Calculated properties

formula; space group; case; functional; remark; result
tetragonal Sc4PdAg3; P4/mmm; neutral V_Sc, 2g site at (0, 0, 0.12), under Sc-rich conditions; r2SCAN; -; ΔE_f 1.82 eV
DyOF; R-3m; -; r²SCAN with HSE06 band edges; -; "p-type doping limit above the VBM 1.74 eV; n-type pinning energy below the conduction band minimum 1.01 eV"
trigonal SrMg2S3; P-3m1; Mg_i, in the growth limit that most favours this defect; r²SCAN with HSE06 band edges; further charges may be stable; "formation energy (charge +2, Fermi level at VBM) -2.65 eV; formation energy (charge +1, Fermi level at VBM) 0.77 eV; formation energy (charge 0, Fermi level at VBM) 4.27 eV"
CuScZrS4; Imma; (011) surface, ending in half a plane of Sc over Cu; r2SCAN; -; E_surf 0.70 J m⁻²
trigonal HgAs2; P-3m1; (0001) facet, terminated by half a layer of Hg over As, from the bulk band edges; HSE06; -; IP 4.73 eV
alpha-Li5AlO4; -; Mg_Al; r²SCAN with HSE06 band edges; further charges may be stable; full width at half maximum of the emission band at 300 K for electron capture at charge 0 0.74 eV
Ta2C; Pnma; (101) surface, ending in Ta over Ta and Ta; r2SCAN; -; E_surf 3.38 J m⁻²
hexagonal Mg8ZnN6; P6_3/mcm; (10-10) facet, terminated by Mg3N2 over Mg2ZnN2; r2SCAN; -; "energy of filled surface states above the top of the valence band 0.28 eV; onset of empty surface states below the bulk CB edge 0.23 eV; azimuthally averaged tensile surface stress 1.2 N/m"
MgZn2(AsO4)2; P21/c; N on O's site, site 4e at 0.21 0.57 0.14; DD-RSH-CAM; -; "E(−/0) - E_VBM 4.72 eV; E_CBM - E(−/0) 2.67 eV"
zinc-blende GaAs; -; diffusion of arsenic-site tellurium via arsenic vacancies, q=-2; r2SCAN; this method missed its lab check; 3D migration barrier 3.23 eV
orthorhombic MgSnAsP; I2_12_12_1; O_As; r²SCAN+rVV10 with HSE06 band edges; -; "E(0/+) - E_VBM 0.58 eV; E_CBM - E(0/+) 1.14 eV; E(−/0) - E_VBM 0.91 eV; E_CBM - E(−/0) 0.80 eV"
o-MgB12C2; -; (101) facet, terminated by MgC2 over 4 B; r2SCAN; -; E_surf 2.60 J m⁻²
Rh2O3(II)-type Al2O3; -; -; r²SCAN with HSE06 band edges; -; p-type doping limit above the VBM 1.22 eV
monoclinic NbNi4P16; C2/c; (001) facet, terminated by P over P and NiP; r2SCAN; -; change in distance of the outermost P atoms from the slab midplane on relaxation -0.12 Å
triclinic In4Sn3O12; P1; V_In, under growth conditions most conducive to the defect, on the 1a site at (0, 0, 0); r²SCAN with HSE06 band edges; -; defect formation enthalpy with the Fermi energy at midgap 4.76 eV
rhombohedral Ba2CaC6O6N6; R-3; F_O; HSE06; further charges may be stable; "E(−/+) - E_VBM 3.77 eV; E_CBM - E(−/+) 2.26 eV"
Ba3GeO; Pnma; Ba migration by the vacancy mechanism, charge: 2, path: the easiest; r²SCAN+rVV10 on a learned potential's paths; -; migration energy 0.46 eV
tetragonal Ba2SrWO6; I4/m; (001) facet, terminated by O over 2 Ba, from the bulk band edges; HSE06; -; IP 5.01 eV
anhydrite (CaSO4); Cmcm; Mg on Ca's site; r²SCAN with HSE06 band edges; -; "E(0/+) - E_VBM 1.04 eV; E_CBM - E(0/+) 7.05 eV; E(2−/0) - E_VBM 6.28 eV; E_CBM - E(2−/0) 1.82 eV"
tetragonal GdCuAs2; P4/nmm; (102) facet, terminated by CuAs over Gd; r2SCAN; -; E_surf 0.90 J m⁻²
Sr2InTaO6; C2/m; (001) surface, ending in half a plane of In over O, from the bulk band edges; HSE06; -; electron affinity (EA) -0.37 eV
tetragonal TbZrSb; I4/mmm; (001) facet, terminated by Tb over Sb; r²SCAN+rVV10; -; azimuthally averaged tensile surface stress -0.6 N/m
EuAsO4; I41/amd; (101) surface, ending in Eu over 2 O; r2SCAN; -; "energy of filled surface states above the top of the valence band 0.15 eV; azimuthally averaged tensile surface stress 0.5 N/m"
Ba2AgSi3; Fddd; P on Si's site, site 16f at 0.12 0.47 0.12, in the growth that favours it most; r²SCAN with HSE06 band edges; -; defect formation enthalpy with the Fermi energy at midgap 0.37 eV
monoclinic ZrO2; P2_1/c; nearest-neighbor Hf_Zr–F_i pair; HSE06; "Hf_Zr–F_i can rearrange into a lower defect; F_i can rearrange into a lower defect"; complex binding energy (Hf_Zr^{×} + F_i′ → (Hf_Zr-F_i)′, positive = bound) 0.00 eV
cubic Cs2RbYF6; Fm-3m; (210) facet, terminated by F over 2 Cs, from the bulk band edges; HSE06; -; IP 8.57 eV
Sc0.25Y0.75AlO3; Pnma; random alloy; r2SCAN; -; "alloy formation energy relative to the end members 13.2 meV per atom; mixing enthalpy interaction parameter 0.351 eV per shared site; ρ_calc 5.09 g/cm^3; relative excess volume V^E/V_Vegard 0.3 %"
V1.5Rh0.5O3; C2/c; random alloy; r²SCAN+U; -; enthalpy of formation -2.13 eV per atom
monoclinic TiSnO3; P2_1/m; V_Sn, in the growth limit that most favours this defect; r²SCAN+rVV10 with HSE06 band edges; further charges may be stable; defect formation enthalpy with the Fermi energy at midgap 1.17 eV
orthorhombic BiCuPdS3; P2_12_12_1; (010) facet, terminated by BiCuPdS3 over BiCuPdS3, pattern: 2 of 2 that end so, from the bulk band edges; r2SCAN; -; IP 5.35 eV
rhombohedral CrTi3S6; R-3; (0001) facet, terminated by half a layer of Cr over 3 S; r2SCAN; -; E_surf 0.64 J m⁻²
LiMg4Os2H13; P63/mmc; Os on Mg's site, site 4e at 0 0 0.15; r²SCAN with HSE06 band edges; further charges may be stable; unpaired-spin count for q = -4 0.00